DFT results

phonons alone in r2SCAN, at 300 K run on Ta4CN3 [P-6m2] finished: electron MFP at 300 K from r²SCAN = 6.2 nm